{"compound": "PbCl2", "space_group": "Fm-3m", "system": "(110) surface, 7.3 Å film", "method": "RPBE", "electron affinity (EA) [eV]": 3.08}
{"compound": "CdHgSSe", "space_group": "No. 156", "system": "(11-20) face, 8.5 Å thick film", "method": "DFT-r2SCAN", "electron affinity (EA) [eV]": 4.49}